Calculated properties

* monoclinic Mn$_{2}$TaS$_{6}$ (C2/m, no. 12), collinear AFM, moments changing sign from one (010) plane to the next: vdW-DF-cx calculated energy gap 0.0 eV
* monoclinic In$_{4}$SrBaO$_{8}$ (Pm, no. 6), at p = 4 GPa: DD-RSH-CAM calculated energy gap 4.9 eV